Computed values

crystal; space group; functional; atomic volume [Å^3/atom]
CaMg6Zn6; P6/mmm, hexagonal; r²SCAN; 18.6